Calculated properties

crystal	symmetry	case	functional	remark	result
KO3Br	R3m	-	r2SCAN meta-GGA	-	calculated largest eigenvalue gap in the neighborhood of the Fermi level 4.057 eV; calculated HOMO-LUMO gap 4.057 eV
zincblende gallium nitride	-	P substituting for N, substituted fraction x = 1/16	DFT (PBE)	doubtful: it includes the strain energy of another functional's geometry	substitution energy E_sub 1.60 eV
CaC2-type barium peroxide(001) surface	-	thickness t = 3.4 Å	DFT (PBEsol)	-	ionization energy 4.21 eV
GeSe2	-	In substituting for Ge in a sheet, 1 in 12	MACE-MPA-0 (machine-learned potential)	-	substitution energy E_sub -0.50 eV